DFT results

Cu9SbAs2S12 [I-42m] by PBEsol (remark: doubtful: it relaxed to a cell whose proportions differ from the given one's by over 8%) => DOS near E<sub>F</sub> (about ±0.4 eV) 0.295 states/eV per atom
Mg3Zn3Se4Te2 [P3m1], Bi substituting for Te (site 1 of 2), 1 in 6 by r2SCAN+D4 (remark: doubtful: the moment doesn't fit the electron count, so bands are partly filled on this k-mesh) => total magnetic moment per cell 0.556 μ_B, maximum spin magnetic moment on a single atom 0.120 μ_B
Pt2NiCu9 [P-3m1], (0001) surface, 18.8 Å film by r2SCAN => γ<sub>surf</sub> 1.5 J/m2
Ba4PtAg2 [C2/m], (110) surface, 9.0 Å film by MACE-MPA-0 (machine-learned potential) => γ<sub>surf</sub> 0.4 J/m2
Ag<sub>8</sub>Cu, thin film exposing the (001) face, ~11 Å slab cut parallel to {311} of the cubic parent structure, with Hg occupying the outermost Ag sites by PBEsol (remark: doubtful) => work function 4.4 eV
FeNi<sub>5</sub>(010) surface [Cmmm], t<sub>film</sub> = 20.8 Å by LDA => work function 4.7 eV
cotunnite (lead(II) chloride), substitutional Ga impurity at the Pb site (Ga<sub>Pb</sub>), site fraction 1/8 by DD-r2SCANH => calculated electronic gap between occupied and empty levels 2.671 eV, total magnetic moment per cell 1 μ_B, maximum spin magnetic moment on a single atom 0.438 μ_B
Zr<sub>2</sub>NiP<sub>2</sub> [P6<sub>3</sub>/mmc] by PBEsol => DOS near E<sub>F</sub> (about ±0.2 eV) 0.182 states/eV per atom
Cs<sub>2</sub>PdSe<sub>2</sub> [Pbam] by PBEsol => direction-averaged optical dielectric constant 6.696, mean long-wavelength refractive index 2.588
PtAl<sub>4</sub>Si(10-10) surface [R-3m], t<sub>film</sub> = 7.3 Å by r2SCAN => DOS near E<sub>F</sub> (about ±0.2 eV) 0.352 states/eV per atom
Ta<sub>3</sub>Sn [P4/mmm], substitutional As impurity at the Sn site (As<sub>Sn</sub>), site fraction 1/8 by r2SCAN+rVV10 => energy of substitution -0.1 eV
Cr<sub>2</sub>TaNbC<sub>4</sub>(11-20) surface [R-3m], t<sub>film</sub> = 6.1 Å by r2SCAN+rVV10 (remark: doubtful: it includes the strain energy of another functional's geometry) => γ<sub>surf</sub> 3.6 J/m2